DFT results

Calculations on a surface Si atom (bonded to 3 N, and to O of the adsorbate; 0.2 Å below the adsorbate-free surface's top heavy atom) beside reacted Mo(CO)6 (split into C5MoO5 (on N and Si) and CO (on N and Si)) on pristine (0001) facet of β-phase Si3N4 (θ = 0.67 nm⁻²) with r2SCAN+rVV10 (remark: the surface is metastable, as it has a lower form; other products may be lower) yield a shortest Si-N bond distance of 1.73 Å, a maximum bond distance r_max(Si–N) of 1.77 Å and a Si(surface)-O(adsorbate) bond distance of 1.66 Å.